* Pd$_{6}$CuGa$_{2}$ in P4$_{2}$/mnm, tetragonal: DFT (r2SCAN) interband imaginary permittivity ε″ at 3 eV 9.2, interband imaginary permittivity ε″ at 5 eV 6.0
* La2Pt4AgAs3 in P-4m2: DFT (r2SCAN) interband imaginary permittivity ε″ at 0.5 eV 72, interband imaginary permittivity ε″ at 0.75 eV 24, interband imaginary permittivity ε″ at 1 eV 20, interband imaginary permittivity ε″ at 1.25 eV 17, interband imaginary permittivity ε″ at 1.5 eV 16, interband imaginary permittivity ε″ at 2 eV 15
* Ni$_{2}$IrSb$_{6}$ in P$\bar{3}$1m, trigonal: DFT (r2SCAN) interband imaginary permittivity ε″ at 3 eV 21, interband imaginary permittivity ε″ at 5 eV 7.4
* SrAuZn in P-6m2: DFT (r2SCAN) interband imaginary permittivity ε″ at 3 eV 4.0, interband imaginary permittivity ε″ at 5 eV 4.3
* NpGa$_{3}$ in Pm$\bar{3}$m, cubic: DFT (r2SCAN) interband imaginary permittivity ε″ at 0.5 eV 82, interband imaginary permittivity ε″ at 0.75 eV 51, interband imaginary permittivity ε″ at 1 eV 35, interband imaginary permittivity ε″ at 1.25 eV 35, interband imaginary permittivity ε″ at 1.5 eV 31, interband imaginary permittivity ε″ at 2 eV 36
* CaZrAl$_{4}$ in F$\bar{4}$3m, cubic: DFT (r2SCAN) interband imaginary permittivity ε″ at 3 eV 19, interband imaginary permittivity ε″ at 5 eV 9.3
* Ca4Hg3Cd in R-3m: DFT (r2SCAN) interband imaginary permittivity ε″ at 3 eV 5.2, interband imaginary permittivity ε″ at 5 eV 4.4
* Y$_{4}$CoIn$_{3}$ in P4/mmm, tetragonal: DFT (r2SCAN) interband imaginary permittivity ε″ at 0.5 eV 28, interband imaginary permittivity ε″ at 0.75 eV 35, interband imaginary permittivity ε″ at 1 eV 28, interband imaginary permittivity ε″ at 1.25 eV 21, interband imaginary permittivity ε″ at 1.5 eV 22, interband imaginary permittivity ε″ at 2 eV 18